DFT results

According to r2SCAN, neutral interstitial C (C$_\text{i}$) in Pd$_6$Sn$_2$P (space group P31m, No. 157) (27-atom cell) has a maximum change in position of a host atom of 0.816 Å. At the vdW-DF3-opt1 level, a (110) slab of Ba$_6$Mg$_2$In (space group Fmmm, No. 69) (11.2 Å film) shows a workfunction of 2.62 eV. At the PET-OMat-S (machine-learned potential) level, In6Te2SeS12 (space group I4/m) shows an elastic constant C$_{11}$ of 36.99 GPa, an elastic constant C$_{12}$ of -11.10 GPa, an elastic constant C$_{13}$ of 4.07 GPa, an elastic constant C$_{33}$ of 70.67 GPa, an elastic constant C$_{44}$ of -7.73 GPa and a highest zone-center phonon frequency of the computed cell of 335.7 cm^-1. At the r2SCAN level, a Pb-on-Nb substitution (PbNb) (7-fold site) in Nb$_5$Se$_4$ (space group I4/m, No. 87) (1 in 15) shows an average DOS within approximately ±0.4 eV of the Fermi level of 0.501 states/eV per atom.